compound; case; method; remark; result
Zn0.67Mg0.33O (wurtzite), Al content 12.5% of cation sites, compensating cation vacancies 6.25% of cation sites; zero pressure, one Zn23Mg16Al6O48 SQS; hybrid DFT (HSE06); not checked against measurements; "unit-cell dimension a 3.237 angstrom; unit-cell dimension along the c axis 5.116 angstrom"
Al0.75Sc0.25N (wurtzite), Mg content 2.08% and Hf content 2.08% of cation sites; zero pressure, one Al34Sc12HfMgN48 SQS; DFT (r2SCAN); not checked against measurements; "unit-cell dimension a 3.238 angstrom; unit-cell dimension along the c axis 5.023 angstrom"
Si-substituted Al0.67Sc0.33N in the rocksalt structure (cation-site occupancy: 6.25% Si, 2.08% compensating vacancies); zero pressure, one Al28Sc16Si3N48 SQS; DFT (r2SCAN); not checked against measurements; unit-cell dimension a 4.211 angstrom
indium- and fluorine-doped TiO2 anatase (1 In in place of titanium and 1 F in place of oxygen in 8 formula units); lowest arrangement found, stress-free, space group Cmm2, the ideal anatase cell's axes a ≤ b; DFT (PBEsol); not checked against measurements; "length of lattice vector a 3.780 angstrom; cell parameter along the b axis 3.791 angstrom; length of lattice vector c 9.957 angstrom; Vf.u. 35.67 Å³"